Calculated properties

Ru solute at the Σ9 (111)/(-1-15)[1-10] asymmetric tilt GB in fcc Cu, solute swapped for a Cu atom 1.0 Å from the plane of the boundary, one per 1.00 nm² of boundary area by DFT (r2SCAN) (remark: this method missed its lab check) → E_seg relative to a substitutional site in bulk Cu (negative if bound) -0.07 eV